Q: What does ωB97M(2) with measured sublimation enthalpies give for the reaction Mo((CH3)3CN)2Cl2(g) + 3/4 (CH3)2NNH2(g) → Mo(s) + 5/2 CH3C(CH3)NH(g) + 3/4 CH3NCH2(g) + 1/4 CH3CN(g) + 2 HCl(g) (remark: the same calculation in ωB97M-V missed its lab check)?
A: The reaction enthalpy at 298 K is 2.26 eV.

Task: estimate the RPBE//rev-vdW-DF2 result for C₂H₂* → 2 CH* on B-precovered Ir(111) (23.3 B/nm²) (1.03 nm² cell) (remark: the surface itself rearranges; the layer rearranges into a higher form than its reference, and a lower one may exist; the saddle has no imaginary mode on a rigid slab; the search may have missed a lower arrangement of the layer).
Answer: energy barrier for the surface reaction from the adsorbed initial state 1.42 eV